compound	symmetry	theory	bulk modulus [GPa]
TiNi5 intermetallic	#65	MACE-MPA-0 (machine-learned potential)	187
V3Mo intermetallic	#71	PET-OMAD-S (machine-learned potential)	186
KSc2FeO6	R-3	r²SCAN	108
Zn2Sn intermetallic	#225	PET-MAD-S 1.6 (machine-learned potential)	59
Ba3GeO5	#215	MACE-MPA-0 (machine-learned potential)	68
Ti2PdCu intermetallic	#123	GGA-PBEsol	158
LiPd2Au9	P-3m1	PET-OMat-S (machine-learned potential)	127
Ca2GeSiN4	I-4	MACE-MPA-0+D3(BJ) (machine-learned potential)	132